Computed values

Task: estimate the revPBE result for Cs2 F1 H5 Mn1 in #107 (remark: doubtful).
Answer: hole mass (harmonic mean over directions) 3.314 m_e

Q: What does r2SCAN give for ordered Hg0.5Zn0.25Cd0.25Te in #121?
A: The hole mass (harmonic mean over directions) is 0.107 m_e.

Q: What does PBE+D3 give for Zn3CdSe4O12 in P-1?
A: The hole mass (harmonic mean over directions) is 2.622 m_e.

Q: What does revTPSS give for O6 Sr2 Te1 Zn1 in #225?
A: The hole mass (harmonic mean over directions) is 1.071 m_e.

Task: estimate the PBEsol result for KGeI3 in R3m.
Answer: hole mass (harmonic mean over directions) 0.119 m_e and highest zone-centre vibration of the computed cell 165.2 cm⁻¹

Q: What does revPBE give for ordered Na0.5Li0.5Ta0.5Nb0.5O3 in #146 (remark: doubtful)?
A: The hole mass (harmonic mean over directions) is 2.352 m_e.

Task: estimate the GLLB-SC result for Bi2 Te3 in #166.
Answer: hole mass (harmonic mean over directions) 0.082 m_e
Measurements on Bi2 Te3 (R-3m) find a hole mass of 0.2 m_e (300 K).

Q: What does PBE give for ordered In0.5Ga0.5Sb0.25P0.75 in #42?
A: The hole mass (harmonic mean over directions) is 0.107 m_e.